Computed values

Compound & Symmetry & Case & Functional & Remark & Magnetic moment [μB per atom] & lab value \\
\hline
NdMn2Si2 & I4/mmm & +2.25% uniaxial strain along [110], other dimensions held & DFT (PBEsol) & - & 1.33 & unstrained NdMn2Si2 (ThCr2Si2 type, I4/mmm): saturation moment per atom = 1.03 μB (powder, 4.2 K, at 20 kOe, Faraday method) \\
EuPd2Ge2 & P4/nmm & +1.5% biaxial strain in the (110) plane & PW91 & - & 1.38 & - \\
AlCrO3 & R3c & - & DFT (PBE) & - & 0.60 & - \\
NiPtAu2 & P-6m2, No. 187 & - & DFT-LDA & - & 0.06 & - \\
MnFePd3Ni3 & P-4m2, No. 115 & - & TPSS & - & 1.22 & - \\
Cu2FeTiSe4 & I-42m, No. 121 & - & DFT (r2SCAN) & - & 0.00 & - \\
VNiSi & F-43m, No. 216 & +3.38% shear strain between [001] and [110] & WC & - & 0.29 & - \\
MnSnNAs & P3m1, No. 156 & on the lattice of MnSnNSb & RPBE & - & 0.72 & - \\
MnIr2NiAl4 & Cmmm, No. 65 & on the lattice of MnCo2NiAl4 & DFT (PBE) & - & 0.11 & - \\
Ni2InGaO5 & P6_3/mmc, No. 194 & - & PBE+U & - & 0.00 & - \\
NiHf2O5 & Cmcm, No. 63 & - & DFT (r2SCAN) & - & 0.00 & - \\
CdMnTiO4 & Imma & - & DFT (r2SCAN) & - & 0.00 & - \\
MnS & Cmc2_1, No. 36 & - & vdW-DF-cx & - & 0.00 & - \\
MnFe3PdNi3 & P4mm, No. 99 & - & DFT (PBE) & doubtful & 1.76 & - \\
CeB6 & Pm-3m, No. 221 & +1% uniaxial strain along [111] & DFT (r2SCAN) & - & 0.13 & - \\
Co3Cu3Sb2 & P4mm & - & DFT-LDA & - & 0.00 & - \\